DFT results

With r²SCAN, we obtain for Zr2SnP [R3m] a permittivity at 633 nm (ε1) of 6.2 and a permittivity at 633 nm (ε2) of 19.
With r²SCAN, we obtain for Hf4CN3 [Pm-3m, #221] a permittivity at 633 nm (ε1) of -11 and a permittivity at 633 nm (ε2) of 2.9.